GaN(10-10) fully covered with Ga-NH2 and N-H groups (one NH2 per top Ga, one H per top N), Cl atom (no bond to the surface; accepting 5 H bonds from N) of reacted HCl (split into Cl (with no bond to the surface) and H (on N)), at a coverage of 1.01/nm²; r2SCAN+rVV10 (remark: other products may be lower); shortest HB length rHB (H to acceptor, accepted from N–H) 2.08 Å; perpendicular height above the outermost heavy atom of the adsorbate-free substrate 1.0 Å
hydroxylated MgO(111), with 13.1 bridging OH per nm², Cl atom (no bond to the surface; accepting 3 H bonds from O; one of 2 alike) of reacted SiH2Cl2 (split into SiH2 (on O) and 2 × Cl (with no bond to the surface)), coverage 1.09 per nm²; r2SCAN+rVV10 (remark: other products may be lower); shortest HB length rHB (H to acceptor, accepted from O–H) 1.72 Å; perpendicular height above the outermost heavy atom of the adsorbate-free substrate 2.5 Å